First-principles data

With r2SCAN0, we obtain for CsNO₃ in Pmmn a calculated lowest direct band-gap energy E_dir of 6.343 eV. With r2SCAN, we obtain for the indium gallium nitride InGa₆N₇ in R3m an average electron effective mass of 0.15 m_0. With vdW-DF-cx, we obtain for rock-salt HfC in Fm-3m a calculated electronic band gap of 0.0 eV. Calculations on MoNb in Fd-3m with PBEsol yield a modulus of rigidity (Hill average) of 78.78 GPa, a VRH-averaged elastic modulus E of 212.5 GPa, a c11 of 398.9 GPa, a c12 of 152.4 GPa, a c44 of 57.92 GPa and a ν_VRH of 0.349. Calculations on ZnRh₂Ga intermetallic in Fm3̄m with HSE06 yield a frequency of the lowest Γ-point optical mode (negative values denote imaginary frequencies) of 198.0 cm^-1. With LDA, we obtain for CoYBN in P4/nmm a density of states within about 0.2 eV of the Fermi energy of 0.284 states/eV per atom. With rVV10, we obtain for ordered In₀.₅Ga₀.₅Te in R3m (remark: without LO-TO splitting) an ω_max(Γ) of 254 cm^-1. Calculations on TaPtCuAl intermetallic in F4̄3m with MS2 (remark: doubtful: it includes the strain energy of another functional's geometry) yield an E_form of -0.4 eV per atom. With PBEsol, we obtain for CdAg₂GeTe₂Se₂ in C2 (+0.75% biaxial strain in the (100) plane) an average volume per atom of 28 Å³ per atom. Calculations on AuSnSb in P3m1 with SevenNet-l3i5 (machine-learned potential) yield an E_form of -0.1 eV per atom. Calculations on ordered Mg₀.₇₅Zn₀.₂₅Se in I4̄2m with r2SCAN+rVV10 yield an average volume per atom of 25 Å³ per atom. Calculations on Ag4Au2TaNbSe8 in P-4m2 with DD-RSH-CAM yield a calculated electronic band gap of 2.5 eV. Calculations on SrAuZnGa in R3m with r2SCAN (remark: without LO-TO splitting) yield an ω_max(Γ) of 191 cm^-1. With PBEsol, we obtain for the zirconium germanide ZrGe in Cmcm a calculated electronic band gap of 0.0 eV. Experimentally, ZrGe (Pnma) has a band gap of 0 eV (metallic, no gap). With PBEsol, we obtain for the strontium zirconium manganese oxide Sr₂ZrMnO₆ in Fm3̄m (remark: not the ground state) an E_form of -2.9 eV per atom. With PBEsol, we obtain for ordered Mg₀.₈Zn₀.₂O in Immm (at 4 GPa) a frequency of the lowest Γ-point optical mode (negative values denote imaginary frequencies) of 142.4 cm^-1, a directionally averaged lattice thermal conductivity κ_L at 300 K of 22.43 W/(m·K) and a directionally averaged lattice thermal conductivity at 300 K without isotope scattering of 23.47 W/(m·K). Calculations on InY4Zn2Al in R-3m with r2SCAN yield a density of 5.451 g/cm³, a mean nearest-neighbour distance of 3.082 Å, an a-axis length of 5.132 Å, a lattice constant c of 25.17 Å and an average In-site bond length (14 nearest neighbors) of 3.376 Å. Calculations on TiRu3 in P63/mmc with MACE-MPA-0 (machine-learned potential) yield a frequency of the lowest Γ-point optical mode (negative values denote imaginary frequencies) of 50.45 cm^-1. With r2SCAN, we obtain for Be2SbN3 in Cmc21 (at 10 GPa) a frequency of the lowest Γ-point optical mode (negative values denote imaginary frequencies) of 145.7 cm^-1, a relative permittivity ε_r (electronic contribution, averaged over directions) of 5.675 and a zero-frequency electronic refractive index (directional average) of 2.382. With PBEsol, we obtain for orthorhombic tridymite (SiO₂) in C222₁ (+1% biaxial strain in the (001) plane) a frequency of the lowest Γ-point optical mode (negative values denote imaginary frequencies) of 43.09 cm^-1. Calculations on ordered NaIn₀.₅Ga₀.₅S₂ in I4̄2m with HSE06 yield a frequency of the lowest Γ-point optical mode (negative values denote imaginary frequencies) of 78.99 cm^-1. With MS2, we obtain for CaCdGa₃ intermetallic in I4̄m2 an average volume per atom of 21 Å³ per atom. With HSE06, we obtain for Mn₃WMo₂Nb₃Ta₃ in Imm2 an E_form of 0.3 eV per atom. Calculations on Sr4Pd4Sb3As in Imm2 with PET-OMAD-S (machine-learned potential) yield a speed of sound (shear waves, polycrystal) of 1.770 km/s and a θ_D from elastic constants of 200.5 K. Calculations on the strontium copper silicide SrCu₃Si₂ in P6/mmm with PBEsol yield an electron-phonon resistivity at 300 K of 16 uOhm cm. With r2SCAN+D3(BJ), we obtain for K2AcLaTe4 in P2/m a directionally averaged hole effective mass (harmonic mean) of 0.507 m_0. Calculations on Ir₂LaB₂N in I4/mmm with optB88-vdW yield a calculated electronic band gap of 0.0 eV. With LDA, we obtain for monoclinic NiP2 in C2/c an E_form of -0.5 eV per atom. Measurements on NiP2 (C2/c) find a formation enthalpy of -30.9 kcal/mol, or -0.447 eV/atom (298 K). With r2SCAN+D3(BJ)-ATM, we obtain for K₆OTe₂ in Fm3̄m an E_form of -1.2 eV per atom. Calculations on zinc-blende CdSe (-1.5% uniaxial strain along [110]) with HSE06 (remark: without LO-TO splitting) yield an ω_max(Γ) of 165 cm^-1. Experimentally, unstrained CdSe (zincblende, F-43m) has a zone-centre TO phonon of 169 cm⁻¹ (300 K). With HSE06, we obtain for Ge₂SnTe₄ in C2/m an average volume per atom of 30 Å³ per atom. Calculations on CS₂ in R3̄c with r2SCAN+rVV10 yield a calculated lowest direct band-gap energy E_dir of 3.233 eV.